DFT-r2SCAN gives Pd on Si's site in beta-Si3N4 (space group P63/m) (remark: this charge state isn't settled) a closest palladium–nitrogen distance, charge state 0 of 1.90 Å, an off-centre displacement of the Pd atom at charge 0 of 0.28 Å, a closest palladium–nitrogen distance, charge state -1 of 1.97 Å, an off-centre displacement of the Pd atom at charge -1 of 0.17 Å, a closest palladium–nitrogen distance, charge state -2 of 2.04 Å and an off-centre displacement of the Pd atom at charge -2 of 0.22 Å.
DD-RSH-CAM gives a substitutional Pd impurity at the Al site (PdAl) in AlN (aluminium nitride) a closest palladium–nitrogen distance, charge state +2 of 1.95 Å, an off-centre displacement of the Pd atom at charge +2 of 0.11 Å, a closest palladium–nitrogen distance, charge state +1 of 1.98 Å, an off-centre displacement of the Pd atom at charge +1 of 0.08 Å, a closest palladium–nitrogen distance, charge state 0 of 2.07 Å and an off-centre displacement of the Pd atom at charge 0 of 0.01 Å.
DFT-HSE06 predicts that a substitutional Pd impurity at the Ga site (PdGa) in GaN (gallium mononitride) has a closest palladium–nitrogen distance, charge state -1 of 2.13 Å, an off-centre displacement of the Pd atom at charge -1 of 0.15 Å, a closest palladium–nitrogen distance, charge state -2 of 2.13 Å and an off-centre displacement of the Pd atom at charge -2 of 0.38 Å.
r²SCAN+rVV10 gives a substitutional Pd impurity at the B site (PdB) in h-boron nitride (space group P6₃/mmc) a closest palladium–nitrogen distance, charge state +1 of 1.93 Å, an off-centre displacement of the Pd atom at charge +1 of 1.19 Å, a closest palladium–nitrogen distance, charge state 0 of 1.93 Å, an off-centre displacement of the Pd atom at charge 0 of 1.31 Å, a closest palladium–nitrogen distance, charge state -1 of 2.05 Å and an off-centre displacement of the Pd atom at charge -1 of 1.31 Å.